Relaxed structures from a DFT study of these cases:
- an O vacancy with added F near the interface of Al2O3 on Ga-terminated GaAs(001)
- an O vacancy near the interface of Al2O3 on Ga-terminated GaAs(001)

They can include metastable forms and reference structures, such as a clean host or a free molecule. Learned potentials proposed many of the starting structures, and made any amorphous part.

A periodic cell (Al56As48FGa56H2O94, charge -1), relaxed in r2SCAN:
257
Lattice="11.3358 0 0 0 11.3358 0 -0.0466 0.1965 31.2178" pbc="T T T"
Ga 8.676 8.715 0.176
Ga 2.582 8.836 0.23
Ga 8.173 2.759 0.273
O 1.724 4.089 0.285
Ga 5.807 5.529 0.344
Ga 0.145 11.269 0.321
Ga 5.28 0.485 0.488
Ga 2.884 2.913 0.985
As 9.838 4.3 1.385
As 1.284 7.161 1.474
As 7.093 7.277 1.5
As 4.128 10.059 1.696
As 9.92 10.066 1.747
As 1.368 1.333 1.914
As 6.985 1.46 1.878
As 4.39 4.447 1.96
Ga 8.493 5.746 2.917
Ga 11.255 2.972 2.978
Ga 2.72 5.851 3.035
Ga 5.641 8.616 3.001
Ga 11.328 8.541 3.051
Ga 8.479 0.052 3.199
Ga 5.732 2.972 3.328
Ga 2.819 11.348 3.292
As 1.366 4.345 4.439
As 9.889 7.124 4.439
As 9.891 1.565 4.496
As 4.205 7.227 4.451
As 7.037 9.959 4.527
As 4.24 1.506 4.604
As 7.175 4.435 4.561
As 1.365 9.922 4.578
Ga 11.306 0.1 5.902
Ga 2.782 2.947 5.928
Ga 11.313 5.744 5.89
Ga 5.637 5.807 5.886
Ga 8.489 8.537 5.902
Ga 5.668 0.079 5.973
Ga 8.528 2.957 5.96
Ga 2.836 8.574 5.963
As 1.391 1.496 7.339
As 7.099 1.524 7.333
As 4.245 4.362 7.304
As 1.409 7.141 7.323
As 7.062 7.166 7.347
As 9.907 9.992 7.3
As 9.938 4.347 7.367
As 4.247 9.996 7.365
Ga 8.518 0.092 8.723
Ga 5.667 2.94 8.733
Ga 2.838 5.757 8.744
Ga 0.008 8.581 8.728
Ga 2.822 0.075 8.762
Ga -0.006 2.909 8.775
Ga 8.487 5.742 8.764
Ga 5.676 8.597 8.78
As 4.281 1.487 10.126
As 1.438 4.327 10.135
As 9.925 7.169 10.138
As 7.13 10.023 10.141
As 9.907 1.483 10.177
As 7.084 4.323 10.19
As 4.24 7.18 10.17
As 1.416 9.975 10.179
Ga 2.853 2.891 11.514
Ga 0.008 5.734 11.538
Ga 5.729 0.098 11.557
Ga 8.49 2.882 11.629
Ga 5.67 5.783 11.583
Ga 2.845 8.577 11.639
Ga 8.552 8.617 11.561
Ga -0.013 11.389 11.588
As 1.455 1.472 12.916
As 4.248 4.299 12.911
As 7.097 7.257 12.943
As 9.968 4.307 12.952
As 1.385 7.127 13.005
As 4.341 10.03 12.976
As 7.083 1.452 13.08
As 9.945 9.98 13.052
Ga 2.957 0.166 14.335
Ga 2.777 5.611 14.337
Ga 8.557 5.829 14.255
Ga 0.058 2.849 14.362
Ga 5.618 2.94 14.41
Ga 0.048 8.573 14.497
Ga 5.747 8.664 14.476
Ga 8.495 11.323 14.53
As 7.152 4.392 15.589
As 4.306 6.999 15.587
As 1.716 9.965 15.738
As 9.977 1.449 15.808
As 9.916 7.115 15.834
As 4.118 1.663 15.888
As 1.412 4.239 15.851
As 7.135 9.97 16.121
Ga 9.073 3.561 16.769
Ga 0.336 0.177 16.984
Ga 5.79 5.744 17.045
Ga 10.852 5.162 17.064
Ga 3.157 8.402 17.108
Ga 5.638 0.33 17.176
Ga 8.301 8.006 17.454
Ga 2.432 2.757 17.556
O 6.65 7.18 17.946
F 1.284 7.892 17.925
H 5.007 4.776 17.98
O 1.352 1.3 18.191
O 6.185 1.728 18.357
O 8.594 3.467 18.537
O 11.207 10.496 18.459
O 4.219 8.377 18.591
O 4.564 11.037 18.594
O 11.158 4.924 18.915
O 9.412 7.901 18.888
O 2.802 3.89 18.986
Al 0.637 9.025 19.065
Al 7.42 2.409 19.507
O 2.068 10.036 19.514
Al 5.824 7.579 19.567
Al 1.039 0.197 19.651
Al 3.839 9.726 19.741
Al 5.294 0.81 19.772
Al 9.935 3.774 19.785
Al 4.362 4 20.095
Al 1.301 4.71 20.09
O 6.33 3.812 20.153
O 4.857 6.076 20.192
O 1.772 6.585 20.263
O 6.925 0.601 20.38
O 0.261 3.077 20.417
O 7.322 6.864 20.43
O 8.97 2.321 20.489
Al 8.877 7.663 20.535
O 6.074 9.194 20.468
O 4.357 2.165 20.577
O 0.017 8.623 20.663
O 10.866 11.341 20.82
O 9.013 4.888 20.918
Al 7.215 5.181 20.871
Al 3.386 6.667 20.998
O 1.861 0.965 21.098
O 3.747 8.42 21.105
O 8.724 9.32 21.148
O 4.325 10.943 21.076
Al 7.303 10.424 21.224
O 3.039 4.643 21.265
Al 0.492 7.039 21.448
Al 9.677 1.139 21.45
Al 10.366 9.819 21.597
Al 3.514 1.056 21.677
O 0.286 5.236 21.683
Al 0.874 2.239 21.805
O 9.904 7.111 22.038
Al 4.972 9.27 22.157
O 8.579 0.165 22.309
Al 9.968 5.248 22.432
O 6.725 5.212 22.581
O 10.726 1.83 22.724
O 2.029 2.889 22.942
O 3.468 6.555 22.896
O 6.43 10.293 22.864
Al 2.875 4.548 23.049
O 5.959 7.864 23.03
O 1.006 7.657 23.053
O 6.65 2.116 23.265
Al 5.323 6.186 23.315
O 10.713 9.695 23.347
O 3.952 0.861 23.386
O 8.994 3.865 23.382
Al 7.206 3.794 23.535
O 3.662 9.427 23.543
O 4.545 4.395 23.61
Al 7.618 0.345 23.777
Al 10.613 7.635 23.844
Al 2.606 7.936 23.785
Al 9.809 2.475 24.086
O 10.6 5.837 24.058
Al 7.059 8.884 24.063
Al 5.279 1.635 24.237
O 1.461 0.727 24.31
Al 3.031 10.92 24.408
Al 0.338 10.708 24.471
O 1.971 4.539 24.643
O 8.165 10.199 24.634
Al 1.499 2.637 24.672
O 8.754 7.822 24.681
O 8.71 1.404 24.885
O 1.719 9.714 25.002
O 11.119 3.109 25.051
O 5.237 6.284 25.077
O 6.356 0.528 25.214
O 6.745 4.193 25.181
Al 4.929 4.461 25.384
Al 10.875 4.843 25.44
O 4.594 2.654 25.479
O 2.324 7.231 25.503
Al 9.437 9.396 25.508
O 10.986 8.176 25.603
O 6.044 8.957 25.611
O 10.571 10.794 25.835
O 3.936 11.398 25.906
Al 2.232 5.524 26.085
Al 1.304 8.502 26.23
Al 5.811 7.336 26.326
Al 5.6 10.535 26.343
Al 7.743 1.173 26.437
O 2 2.331 26.417
O 9.368 5.139 26.361
Al 8.939 7.106 26.507
Al 3.665 1.723 26.591
Al 7.561 4.583 26.707
O 3.742 4.879 26.694
O 0.601 5.288 26.807
O 7.306 6.511 26.794
O 7.905 2.803 27.073
O 8.845 8.918 27.112
O 4.599 7.24 27.604
Al 10.512 11.099 27.561
O 6.643 11.504 27.618
O 9.042 0.687 27.827
Al 0.845 2.312 27.808
O 2.067 9.041 27.76
O 4.799 9.858 27.834
O 6.06 4.539 27.852
O 0.675 0.567 28.038
O 10.665 3.174 28.03
O 9.902 6.925 28.024
Al 10.394 5.195 28.127
O 4.342 1.692 28.199
Al 4.525 5.547 28.294
Al 3.727 8.556 28.383
Al 9.003 2.68 28.456
O 10.988 9.713 28.521
O 8.652 4.526 28.816
Al 9.637 8.56 28.77
Al 4.844 11.335 28.754
Al 1.411 10.373 28.918
O 1.852 2.845 29.154
O 3.078 5.364 29.195
Al 7.692 11.466 29.217
Al 6.975 4.889 29.324
O 3.021 11.31 29.293
Al 3.146 1.734 29.532
O 0.117 5.373 29.602
O 8.414 9.851 29.728
Al 1.72 4.583 29.826
O 5.723 6.084 29.757
O 8.282 1.858 29.899
O 3.511 8.485 30.064
O 6.01 11.462 30.083
H 10.779 0.983 30.418
O 9.796 7.745 30.488
O 1.175 10.152 30.706
O 6.903 4.238 30.954
O 3.962 1.989 31.051
Ga 10.868 6.283 31.15

A periodic cell (Al56As48FGa56H2O94, charge -1), relaxed in r2SCAN:
257
Lattice="11.3358 0 0 0 11.3358 0 -0.0466 0.1965 31.2178" pbc="T T T"
Ga 8.666 8.712 0.183
Ga 2.585 8.826 0.239
Ga 8.164 2.76 0.283
O 1.742 4.099 0.273
Ga 0.139 11.256 0.332
Ga 5.797 5.518 0.353
Ga 5.271 0.477 0.498
Ga 2.875 2.909 0.992
As 9.835 4.291 1.388
As 1.283 7.148 1.477
As 7.087 7.264 1.504
As 4.124 10.047 1.706
As 9.915 10.051 1.755
As 1.362 1.325 1.919
As 6.981 1.447 1.882
As 4.388 4.431 1.972
Ga 8.489 5.728 2.927
Ga 11.245 2.955 2.991
Ga 2.717 5.833 3.044
Ga 5.635 8.598 3.01
Ga 11.324 8.521 3.059
Ga 8.473 0.035 3.205
Ga 5.726 2.95 3.341
Ga 2.811 11.334 3.301
As 1.364 4.324 4.445
As 9.89 7.101 4.447
As 9.884 1.542 4.503
As 4.202 7.204 4.457
As 7.036 9.935 4.532
As 4.238 1.482 4.616
As 7.173 4.409 4.568
As 1.36 9.9 4.584
Ga 11.298 0.074 5.912
Ga 2.776 2.919 5.939
Ga 11.314 5.719 5.903
Ga 5.634 5.779 5.894
Ga 8.485 8.509 5.911
Ga 5.666 0.047 5.985
Ga 8.519 2.925 5.973
Ga 2.83 8.546 5.97
As 1.387 1.462 7.346
As 7.097 1.484 7.35
As 4.243 4.33 7.309
As 1.415 7.109 7.339
As 9.902 9.961 7.308
As 9.94 4.311 7.367
As 7.06 7.134 7.354
As 4.244 9.959 7.369
Ga 5.652 2.897 8.741
Ga 0.01 8.556 8.736
Ga 8.512 11.38 8.749
Ga 11.321 2.871 8.784
Ga 2.846 5.716 8.766
Ga 8.493 5.705 8.763
Ga 5.665 8.554 8.791
Ga 2.817 11.366 8.767
As 4.264 1.438 10.132
As 1.438 4.277 10.143
As 9.935 7.132 10.131
As 9.918 1.43 10.193
As 7.084 4.281 10.176
As 4.245 7.14 10.198
As 1.422 9.936 10.195
As 7.112 9.969 10.16
Ga 2.819 2.812 11.535
Ga 0.043 5.723 11.536
Ga 8.47 2.823 11.611
Ga 5.695 5.731 11.593
Ga 8.544 8.549 11.562
Ga 0.012 11.354 11.626
Ga 5.691 11.372 11.572
Ga 2.828 8.522 11.675
As 4.238 4.24 12.866
As 9.971 4.269 12.887
As 1.459 1.414 13.011
As 7.141 7.171 12.977
As 9.953 9.905 13.03
As 4.301 9.989 13.011
As 7.063 1.4 13.067
As 1.384 7.078 13.061
Ga 0.011 2.877 14.348
Ga 8.642 5.735 14.282
Ga 5.555 2.875 14.374
Ga 2.847 5.55 14.351
Ga 5.731 8.592 14.44
Ga 2.88 11.344 14.494
Ga 8.519 11.263 14.461
Ga 0.02 8.548 14.56
As 7.131 4.327 15.521
As 4.331 6.992 15.586
As 9.986 1.407 15.754
As 1.42 4.179 15.838
As 4.166 1.583 15.947
As 9.976 6.948 15.916
As 1.687 9.772 15.912
As 7.154 9.902 16.028
Ga 8.323 2.777 16.857
Ga 0.358 0.142 16.974
Ga 5.794 5.703 16.982
Ga 5.829 0.314 17.167
Ga 0.647 6.001 17.347
Ga 8.229 7.98 17.335
Ga 2.855 7.587 17.433
Ga 2.436 2.715 17.559
O 7.033 1.705 17.849
O 6.669 7.124 17.936
H 5.056 4.737 17.965
F 0.296 8.028 18.028
O 1.328 1.293 18.183
O 8.722 3.665 18.407
O 10.97 10.708 18.513
O 4.232 8.279 18.609
O 4.748 11.119 18.606
O -0.008 5.092 18.875
O 2.844 3.894 18.964
O 9.166 8.288 18.98
Al 10.779 9.066 19.005
Al 7.528 2.41 19.46
Al 5.783 7.604 19.522
O 2.093 10.115 19.459
Al 10.031 3.895 19.632
Al 1.028 11.45 19.642
Al 3.744 9.682 19.659
Al 5.176 0.697 20.007
O 6.379 3.759 20.055
Al 4.353 4.036 20.065
Al 1.353 4.773 20.125
O 4.856 6.014 20.199
O 6.881 0.729 20.286
O 9.104 2.313 20.295
O 1.813 6.65 20.27
O 0.3 3.2 20.373
O 7.282 6.872 20.415
O 6.112 9.266 20.458
O 4.341 2.174 20.61
Al 8.748 7.756 20.68
O 11.157 8.668 20.69
O 9.038 4.896 20.844
Al 7.227 5.162 20.799
O 10.848 11.312 20.911
Al 3.411 6.691 21.003
O 1.798 1.012 21.08
O 3.798 8.428 21.096
O 4.253 10.961 21.124
Al 7.278 10.525 21.226
O 3.005 4.65 21.26
O 8.66 9.385 21.343
Al 9.693 1.193 21.405
Al 0.506 7.127 21.402
Al 3.405 1.116 21.735
O 0.275 5.339 21.662
Al 0.86 2.323 21.755
Al 10.322 9.866 21.753
O 9.792 7.125 22.096
Al 4.967 9.313 22.143
O 8.505 0.318 22.259
Al 9.955 5.278 22.395
O 6.712 5.211 22.513
O 10.713 1.929 22.669
O 2.052 2.883 22.919
O 3.47 6.572 22.889
O 6.393 10.375 22.854
Al 2.889 4.559 23.047
O 0.981 7.726 23.027
O 5.977 7.904 23.009
O 6.619 2.144 23.268
O 8.968 3.896 23.341
Al 5.341 6.216 23.291
O 3.931 0.88 23.409
Al 7.182 3.822 23.516
O 3.645 9.44 23.542
O 10.68 9.728 23.463
O 4.56 4.417 23.598
Al 7.6 0.404 23.776
Al 2.594 7.948 23.773
Al 10.59 7.618 23.868
O 10.612 5.829 24.049
Al 7.058 8.927 24.047
Al 9.796 2.517 24.056
O 1.454 0.749 24.318
Al 5.264 1.651 24.255
Al 3.032 10.928 24.429
Al 0.35 10.738 24.542
O 1.982 4.537 24.629
O 8.174 10.235 24.585
Al 1.496 2.647 24.663
O 8.756 7.848 24.69
O 8.711 1.439 24.872
O 11.113 3.126 25.028
O 1.724 9.741 25.049
O 5.25 6.318 25.053
O 6.363 0.556 25.223
O 6.752 4.229 25.167
Al 4.938 4.492 25.376
Al 10.866 4.852 25.443
O 4.593 2.686 25.488
O 2.313 7.237 25.48
Al 9.442 9.43 25.488
O 10.987 8.171 25.619
O 6.053 8.991 25.6
O 10.56 10.823 25.872
O 3.945 11.428 25.911
Al 2.228 5.529 26.075
Al 1.303 8.497 26.244
Al 5.818 7.364 26.314
Al 7.748 1.196 26.441
O 1.993 2.348 26.415
O 9.366 5.158 26.36
Al 5.606 10.56 26.354
Al 8.941 7.144 26.509
Al 3.662 1.753 26.601
Al 7.563 4.609 26.704
O 3.748 4.909 26.674
O 0.602 5.298 26.798
O 7.308 6.539 26.788
O 7.902 2.826 27.068
O 8.851 8.953 27.103
O 6.646 0.184 27.619
O 4.607 7.261 27.593
Al 10.501 11.112 27.596
O 9.036 0.712 27.835
Al 0.838 2.322 27.811
O 6.056 4.562 27.836
O 2.063 9.035 27.773
O 4.795 9.873 27.832
O 10.658 3.187 28.025
O 9.892 6.944 28.027
O 0.672 0.577 28.051
Al 10.38 5.211 28.132
O 4.334 1.705 28.209
Al 4.519 5.569 28.285
Al 3.73 8.565 28.388
Al 8.994 2.694 28.458
O 10.986 9.722 28.542
O 8.641 4.542 28.812
Al 9.628 8.576 28.779
Al 4.829 11.344 28.764
Al 1.409 10.374 28.93
O 1.85 2.859 29.15
O 3.046 5.4 29.148
Al 7.682 11.478 29.226
Al 6.96 4.889 29.323
O 3.013 11.316 29.294
Al 3.133 1.74 29.541
O 0.105 5.38 29.602
O 8.407 9.858 29.73
Al 1.715 4.6 29.816
O 5.696 6.072 29.761
O 8.27 1.87 29.9
O 3.526 8.497 30.07
O 6 11.466 30.085
H 10.765 0.959 30.424
O 9.785 7.747 30.49
O 1.18 10.146 30.715
O 6.894 4.234 30.951
O 3.953 1.983 31.057
Ga 10.859 6.285 31.157

A periodic cell (Al56As48FGa56H2O94, charge +1), relaxed in r2SCAN:
257
Lattice="11.3358 0 0 0 11.3358 0 -0.0466 0.1965 31.2178" pbc="T T T"
Ga 8.665 8.693 0.169
Ga 2.573 8.813 0.246
Ga 8.162 2.738 0.271
O 1.735 4.085 0.263
Ga 5.792 5.496 0.332
Ga 0.13 11.247 0.322
Ga 5.267 0.466 0.504
Ga 2.863 2.9 0.996
As 9.816 4.284 1.389
As 1.26 7.142 1.481
As 7.063 7.258 1.49
As 4.103 10.046 1.714
As 9.895 10.05 1.748
As 1.336 1.325 1.92
As 6.967 1.452 1.886
As 4.37 4.436 1.966
Ga 8.458 5.731 2.917
Ga 11.22 2.956 2.993
Ga 2.693 5.834 3.043
Ga 5.609 8.595 3.007
Ga 11.295 8.523 3.055
Ga 8.449 0.033 3.203
Ga 5.702 2.957 3.337
Ga 2.783 11.336 3.301
As 9.848 7.111 4.449
As 9.848 1.551 4.512
As 1.327 4.336 4.454
As 4.164 7.216 4.47
As 6.998 9.945 4.536
As 4.203 1.496 4.617
As 7.137 4.423 4.574
As 1.322 9.912 4.589
Ga 11.258 0.085 5.912
Ga 2.736 2.934 5.936
Ga 11.265 5.733 5.902
Ga 5.591 5.79 5.894
Ga 8.442 8.52 5.908
Ga 5.624 0.063 5.982
Ga 8.475 2.939 5.974
Ga 2.784 8.565 5.978
As 4.19 4.352 7.323
As 9.85 9.981 7.317
As 1.338 1.486 7.355
As 7.042 1.509 7.364
As 9.881 4.336 7.385
As 1.348 7.138 7.352
As 7.007 7.155 7.364
As 4.191 9.992 7.387
Ga 8.458 0.066 8.743
Ga 2.764 0.074 8.779
Ga 5.592 2.921 8.752
Ga 11.266 2.893 8.78
Ga 2.782 5.749 8.755
Ga 8.422 5.727 8.773
Ga 5.611 8.581 8.787
Ga 11.273 8.581 8.75
As 1.367 4.319 10.147
As 4.195 1.491 10.18
As 9.853 1.458 10.204
As 7.004 4.315 10.21
As 4.174 7.176 10.2
As 9.836 7.17 10.167
As 1.355 9.979 10.209
As 7.049 10.007 10.171
Ga 11.284 5.745 11.522
Ga 5.636 0.073 11.579
Ga 8.396 2.843 11.608
Ga 2.753 2.905 11.558
Ga 5.594 5.77 11.604
Ga 8.435 8.586 11.596
Ga 11.282 11.393 11.628
Ga 2.775 8.581 11.658
As 9.887 4.295 12.903
As 1.383 1.491 13.018
As 4.134 4.337 12.962
As 1.322 7.108 13.029
As 6.976 7.238 13.029
As 4.258 10.016 13.035
As 6.988 1.439 13.096
As 9.872 9.95 13.058
Ga 8.46 5.73 14.21
Ga 2.909 0.164 14.414
Ga 5.487 2.933 14.388
Ga 11.261 2.915 14.371
Ga 2.749 5.703 14.438
Ga -0.02 8.55 14.475
Ga 8.418 11.289 14.488
Ga 5.544 8.585 14.582
As 6.982 4.429 15.57
As 9.857 1.475 15.78
As 9.783 7.041 15.812
As 1.56 9.988 15.762
As 1.348 4.218 15.9
As 4 7.165 15.909
As 4.127 1.639 15.989
As 7.066 9.942 16.089
Ga 8.229 2.893 16.877
Ga 0.214 0.224 16.969
Ga 5.618 5.782 17.062
Ga 5.829 0.413 17.232
Ga 11.231 5.649 17.178
Ga 8.161 8.021 17.351
Ga 2.396 2.71 17.607
Ga 2.886 8.835 17.582
O 7.013 1.787 17.88
F 0.717 7.73 17.929
H 5.02 4.694 18.028
O 6.664 7.109 17.972
O 1.291 1.241 18.186
O 8.736 3.71 18.428
O 11.178 10.425 18.419
O 4.427 8.512 18.602
O 4.8 11.289 18.703
Al 10.997 8.759 18.849
O 11.219 5.091 18.901
O 9.367 8.03 18.878
O 2.809 3.906 18.984
O 2.375 10.008 19.175
Al 7.544 2.443 19.497
Al 5.824 7.633 19.551
Al 1.138 11.302 19.554
Al 10.022 3.869 19.692
Al 4.083 9.8 19.817
Al 5.21 0.847 20.129
O 6.398 3.799 20.062
Al 4.377 4.087 20.063
Al 1.385 4.774 20.109
O 4.883 6.079 20.168
O 1.863 6.638 20.244
O 6.923 0.793 20.327
O 9.134 2.317 20.301
O 0.345 3.185 20.332
O 7.318 6.918 20.43
O 6.089 9.34 20.442
Al 8.848 7.704 20.617
O -0.026 8.628 20.587
O 4.343 2.282 20.702
Al 7.245 5.198 20.816
O 10.899 11.293 20.765
O 9.049 4.921 20.857
O 1.865 0.895 20.99
Al 3.448 6.715 21.028
O 3.868 8.46 21.129
O 8.735 9.387 21.13
Al 7.332 10.532 21.217
O 4.288 11.061 21.19
O 3.062 4.691 21.259
Al 9.743 1.143 21.354
Al 0.565 7.094 21.403
O 0.304 5.311 21.623
Al 10.399 9.829 21.614
Al 0.903 2.223 21.656
Al 3.382 1.228 21.844
O 9.887 7.146 22.048
O 8.576 0.259 22.231
Al 5.037 9.275 22.269
Al 9.997 5.268 22.396
O 6.757 5.21 22.524
O 10.776 1.867 22.61
O 2.185 2.742 22.798
O 3.547 6.578 22.898
O 6.474 10.345 22.85
Al 2.982 4.496 23.024
O 1.053 7.693 23.009
O 6.052 7.879 23.035
O 6.678 2.115 23.265
O 9.026 3.861 23.307
Al 5.39 6.194 23.33
O 10.763 9.705 23.333
O 3.994 0.861 23.469
Al 7.234 3.799 23.514
O 4.628 4.389 23.612
O 3.727 9.41 23.593
Al 7.668 0.353 23.769
Al 10.653 7.624 23.84
Al 2.643 7.93 23.805
Al 9.849 2.465 24.005
O 10.65 5.826 24.021
Al 7.154 8.858 24.103
O 1.498 0.697 24.277
Al 5.346 1.619 24.289
O 2.034 4.444 24.549
Al 0.39 10.677 24.488
Al 3.09 10.901 24.464
Al 1.549 2.578 24.618
O 8.26 10.192 24.568
O 8.782 7.81 24.682
O 8.773 1.399 24.843
O 11.168 3.092 24.955
O 1.773 9.689 25.017
O 5.294 6.295 25.08
O 6.433 0.5 25.219
O 6.817 4.221 25.157
Al 5.006 4.461 25.41
Al 10.871 4.81 25.404
O 4.682 2.654 25.52
O 2.325 7.184 25.47
Al 9.489 9.388 25.52
O 11.027 8.178 25.574
O 6.118 8.96 25.625
O 10.617 10.783 25.838
O 3.995 11.398 25.944
Al 2.246 5.462 26.019
Al 1.34 8.466 26.244
O 9.39 5.136 26.327
Al 5.851 7.338 26.349
Al 7.802 1.152 26.431
O 2.034 2.31 26.378
Al 5.656 10.527 26.387
Al 8.96 7.096 26.513
Al 3.711 1.735 26.614
O 3.754 4.865 26.648
Al 7.604 4.571 26.718
O 0.629 5.237 26.737
O 7.336 6.506 26.819
O 7.929 2.785 27.041
O 8.873 8.908 27.103
O 4.61 7.232 27.59
Al 10.549 11.095 27.568
O 6.692 11.491 27.62
O 9.085 0.692 27.808
Al 0.869 2.303 27.782
O 6.05 4.526 27.798
O 2.094 9.017 27.762
O 4.833 9.837 27.858
O 0.713 0.558 28.028
O 10.679 3.166 27.99
O 9.952 6.917 27.999
Al 10.405 5.174 28.108
O 4.354 1.675 28.23
Al 4.509 5.536 28.268
Al 9.019 2.654 28.435
Al 3.749 8.534 28.402
O 11.013 9.698 28.514
O 8.629 4.516 28.747
Al 9.66 8.547 28.774
Al 4.828 11.309 28.79
Al 1.429 10.351 28.93
O 1.866 2.84 29.129
O 3.033 5.383 29.123
Al 7.694 11.454 29.231
Al 6.951 4.855 29.294
O 3.025 11.289 29.307
Al 3.139 1.718 29.548
O 0.102 5.343 29.59
O 5.685 6.031 29.736
O 8.43 9.84 29.718
Al 1.716 4.576 29.806
O 8.287 1.847 29.883
O 3.518 8.478 30.08
O 6.012 11.446 30.097
H 10.773 0.947 30.401
O 9.785 7.721 30.476
O 1.173 10.133 30.713
O 6.903 4.217 30.929
O 3.944 1.968 31.07
Ga 10.857 6.256 31.147
